We ran r2SCAN meta-GGA on the (101) face of Lu₂BiO₂ (space group #139) (3.6 Å thick film) and found that its mean distance to the nearest neighbour is 2.290 Å, its distance between the film's outermost nuclei is 2.048 Å and its shortest distance between two atoms is 2.080 Å.

When the (010) face of AlNbO₄ (space group #18) (7.4 Å thick film) is calculated with HSE06 hybrid DFT, the mean distance to the nearest neighbour is 1.856 Å, the distance between the film's outermost nuclei is 6.547 Å and the shortest distance between two atoms is 1.815 Å.

When the (112̄0) face of ThCd₂ (space group #191) (12.5 Å thick film) is calculated with r2SCAN meta-GGA, the mean distance to the nearest neighbour is 3.064 Å, the distance between the film's outermost nuclei is 10.52 Å and the shortest distance between two atoms is 2.827 Å.

When the (100) surface of LaRu2Ge2 (space group I4/mmm) (4.3 Å film) is calculated with r2SCAN meta-GGA, the mean distance to the nearest neighbour is 2.561 Å, the distance between the film's outermost nuclei is 2.817 Å and the shortest distance between two atoms is 2.509 Å.

When the (110) face of RuCuGa₂ (space group #123) (8.8 Å thick film) is calculated with r2SCAN meta-GGA, the mean distance to the nearest neighbour is 2.557 Å, the distance between the film's outermost nuclei is 6.824 Å and the shortest distance between two atoms is 2.497 Å.

When the (001) surface of Hf3ZnGa3 (space group C2/m) (12.3 Å film) is calculated with r2SCAN meta-GGA, the mean distance to the nearest neighbour is 2.585 Å, the distance between the film's outermost nuclei is 10.93 Å and the shortest distance between two atoms is 2.406 Å.

When a sheet of Hf3Zr2S6Te4 (space group Cm) (2 layers) is calculated with rVV10, the mean distance to the nearest neighbour is 2.647 Å, the height between the outermost atoms is 10.32 Å and the mean spacing of the layers is 6.401 Å.

When a (101) film of V8Sn (about 12 Å thick ({310} on the underlying cubic axes), with Ge for the outermost Sn) is calculated with DFT (PBEsol), the mean distance to the nearest neighbour is 2.437 Å, the height between the outermost atoms is 9.965 Å and the distance from a replaced site to the nearest atom of the rest of the film is 2.588 Å.

We ran DFT (PBEsol) on a thin (101̄0)-oriented layer of MgRh₂ (roughly 13 Å in thickness, outermost Mg sites occupied by Al) and found that its mean distance to the nearest neighbour is 2.596 Å, its height between the outermost atoms is 11.92 Å and its distance from a replaced site to the nearest atom of the rest of the film is 2.632 Å.

We ran r2SCAN meta-GGA on the (112̄0) face of MgLaSc₂Pd₄ (space group #166) (9.1 Å thick film) and found that its mean distance to the nearest neighbour is 2.716 Å, its distance between the film's outermost nuclei is 7.051 Å and its shortest distance between two atoms is 2.643 Å.

We ran r2SCAN meta-GGA on the (110) surface of BaAuO2 (space group C2/m) (14.7 Å film) and found that its mean distance to the nearest neighbour is 2.141 Å, its distance between the film's outermost nuclei is 13.78 Å and its shortest distance between two atoms is 1.926 Å.

When a freestanding sheet of VSn₃S₃Se₅ (space group #6) (1-layer slab) is calculated with rVV10, the mean distance to the nearest neighbour is 2.583 Å, the height between the outermost atoms is 3.544 Å, the lattice constant a is 3.765 Å and the lattice constant b is 13.13 Å.

We ran r2SCAN meta-GGA on the (100) face of PdAg₅ (space group #65) (6.1 Å thick film) and found that its mean distance to the nearest neighbour is 2.820 Å, its distance between the film's outermost nuclei is 4.139 Å and its shortest distance between two atoms is 2.791 Å.

When the (001) surface of Ca5Se4Te (space group I4/m) (9.0 Å film) is calculated with HSE06 hybrid DFT, the mean distance to the nearest neighbour is 2.944 Å, the distance between the film's outermost nuclei is 6.528 Å and the shortest distance between two atoms is 2.903 Å.

When the (110) face of ordered MgIn₀.₇₅Ga₀.₂₅ (space group #123) (11.3 Å thick film) is calculated with r2SCAN meta-GGA, the mean distance to the nearest neighbour is 3.041 Å, the distance between the film's outermost nuclei is 9.576 Å and the shortest distance between two atoms is 2.875 Å.

We ran r2SCAN+D3(BJ) on a sheet of In3GaSe2S2 (space group Pm) (2 layers) and found that its mean distance to the nearest neighbour is 2.492 Å, its height between the outermost atoms is 13.55 Å and its mean spacing of the layers is 8.248 Å.